Calculated properties

Task: estimate the SevenNet-0 (machine-learned potential) result for ordered Rb0.5K0.5DyS2 in C2/m, no. 12 (-1% isotropic strain within the (001) plane).
Answer: strain energy 1.559 meV atom⁻¹ and avg. in-plane stress (+ = tension) -0.940 GPa